DFT results

ReNbMo2S8, two-dimensional structure by DFT (LDA) (remark: doubtful: it includes the strain energy of another functional's geometry) → E_mix (reference: MoReS4 and MoNbS4 sheets of the same type) -131.2 meV per atom